According to GGA-PBEsol, tetragonal B3N2P [I-4m2, no. 119] (at 9 gigapascals) (remark: without LO-TO splitting) has an ω_max(Γ) of 1065 1/cm.
According to PET-OMAD-S (machine-learned potential), tetragonal MoRu2Si [P4/mmm, no. 123] (remark: without LO-TO splitting) has an ω_max(Γ) of 363 1/cm.
According to HSE12, B19 TiPd [Pmma] (+1.2% biaxial strain in the (100) plane) (remark: without LO-TO splitting) has an ω_max(Γ) of 235 1/cm.
At the GGA-PBEsol level, tetragonal AlVGe [P4/nmm, no. 129] (remark: without LO-TO splitting) shows an ω_max(Γ) of 347 1/cm.
At the GGA-PBEsol level, orthorhombic Li4CuNCl2 [Immm, no. 71] (remark: without LO-TO splitting) shows an ω_max(Γ) of 816 1/cm.
At the GGA-PBEsol level, Ba2AuN [R3m] (remark: without LO-TO splitting) shows an ω_max(Γ) of 339 1/cm.
According to optPBE-vdW, trigonal GeSb4Se7 [P-3m1, no. 164] (+3% shear, axes [1-100] and [0001]) (remark: without LO-TO splitting) has an ω_max(Γ) of 199 1/cm.
According to MACE-MPA-0 (machine-learned potential), rhombohedral Al5NP3As [R3m, no. 160] (remark: without LO-TO splitting) has an ω_max(Γ) of 669 1/cm.
At the HSE level, orthorhombic La2PtZn [Amm2, no. 38] (remark: without LO-TO splitting) shows an ω_max(Γ) of 165 1/cm.
At the r²SCAN level, orthorhombic Rb2AuBr [Cmcm, no. 63] (using the Rb2AuCl cell parameters) (remark: without LO-TO splitting) shows an ω_max(Γ) of 120 1/cm.
At the PET-OMAD-S (machine-learned potential) level, tetragonal Hf3TiRh2 [P4mm, no. 99] (-0.75% biaxial strain parallel to (001)) (remark: without LO-TO splitting) shows an ω_max(Γ) of 256 1/cm.
At the r²SCAN level, BaZnTe2O7 [Ama2] (-1% biaxial strain in the (001) plane) (remark: without LO-TO splitting) shows an ω_max(Γ) of 798 1/cm.
According to PET-OMat-S (machine-learned potential), CuIr3 [Cmmm] (+1.2% uniaxial strain along [100]) (remark: without LO-TO splitting) has an ω_max(Γ) of 209 1/cm.
According to SevenNet-l3i5 (machine-learned potential), Cu2ZnSiS2Se2 [Fmm2] (remark: without LO-TO splitting) has an ω_max(Γ) of 436 1/cm.
At the r²SCAN level, monoclinic GaAl3P3Sb [Cm, no. 8] (remark: without LO-TO splitting) shows an ω_max(Γ) of 423 1/cm.
At the DFT-LDA level, Mg6Ga2N [Fm-3m] (remark: without LO-TO splitting) shows an ω_max(Γ) of 503 1/cm.
At the r²SCAN level, tetragonal CaHfPt2Sn [I-4m2, no. 119] (remark: without LO-TO splitting) shows an ω_max(Γ) of 187 1/cm.
According to DFT-LDA, tetragonal MgInBr2Cl [P4/mmm, no. 123] (ε_[110] = +3%, uniaxial) (remark: without LO-TO splitting) has an ω_max(Γ) of 378 1/cm.
At the MACE-MPA-0 (machine-learned potential) level, rhombohedral MgMn6Se5Te2 [R3m, no. 160] (remark: not the ground state; without LO-TO splitting) shows an ω_max(Γ) of 291 1/cm.
According to r²SCAN, orthorhombic indium arsenate [Cmcm, no. 63] (remark: without LO-TO splitting) has an ω_max(Γ) of 905 1/cm.
At the GGA-PBEsol level, rhombohedral Cs2AgI [R3m, no. 160] (remark: without LO-TO splitting) shows an ω_max(Γ) of 66 1/cm.
According to PET-OMat-S (machine-learned potential), VNiGa2 [P4/mmm] (remark: without LO-TO splitting) has an ω_max(Γ) of 259 1/cm.
At the PET-OMAD-S (machine-learned potential) level, monoclinic La4Ga2Si3Ge3 [C2, no. 5] (remark: without LO-TO splitting) shows an ω_max(Γ) of 414 1/cm.
According to GGA-PBEsol, monoclinic LuAP [P2_1/m, no. 11] (remark: without LO-TO splitting) has an ω_max(Γ) of 782 1/cm.